LAK ΔSCF on r2SCAN geometries run on InGaZnO₄ (amorphous, quench rate = 270 K/ps), nearest metal to an H on metal at an O vacancy holding one H (charge -1; with two electrons trapped on metals) (remark: not checked against measurements; a learned potential made the glass; most sites may ionize in a larger cell; some sites aren't minima in HSE06; some sites include a lasting rearrangement of the glass; most sites are probably less stable than at charge +1) finished: 1σ of the Ga 2p CLS (N = 13 sites with Ga as that atom) = 0.24 eV